Task: estimate the TASK result for MoW2NbS8 (space group No. 25).
Answer: density of states within about 0.4 eV of the Fermi level 0.245 states/eV per atom

Q: What does HSE03 give for Ag2AlRu6Nb3 (space group No. 71) (remark: doubtful: the average over energy may be far from the value at the Fermi level itself, and can even change the other way)?
A: The density of states within about 0.4 eV of the Fermi level is 0.714 states/eV per atom.

Q: What does DFT (PBEsol) give for CrHfZr4N6 (space group No. 12)?
A: The density of states within about 0.4 eV of the Fermi level is 0.342 states/eV per atom, the spin polarisation near the Fermi level is -6.17 % and the largest spin moment on one atom is 1.137 μB.

Q: What does DFT (PBEsol) give for GaCr3C2 (space group No. 194) (uniaxial [11-20] strain of +1%, laterally clamped)?
A: The density of states within about 0.4 eV of the Fermi level is 0.981 states/eV per atom, the spin polarisation near the Fermi level is 6.05 %, the largest spin moment on one atom is 0.707 μB, the energy relative to the unstrained cell is 1.033 meV/atom and the uniaxial stress, positive in tension is 3.250 GPa.